When the (110) facet of CsCl-type YCu (film thickness 12.1 Å) is calculated with PBE, the work function Φ is 3.24 eV. When the (0001) facet of strontium chromium nitride Sr3CrN3 [No. 176] (film thickness 13.1 Å) is calculated with PBE (remark: doubtful), the work function Φ is 2.51 eV. When the (100) facet of orthorhombic copper diselenide (film thickness 7.6 Å) is calculated with PBE, the work function Φ is 4.97 eV. When the (100) surface of Cu3Se2 [P-421m] (6.2 Å film) is calculated with vdW-DF2, the work function Φ is 5.53 eV.